DFT results

compound & symmetry & case & theory & remark & ionization potential [eV] \\
\hline
pyrite ferrous disulfide & Pa-3, no. 205 & (001)-oriented surface, 10.7 Å film & DFT (PBE) & doubtful & 4.60 \\
Zr2SnSiO8 & I-4m2 & (100) surface, 3.4 Å film & DFT (PBE) & - & 6.62 \\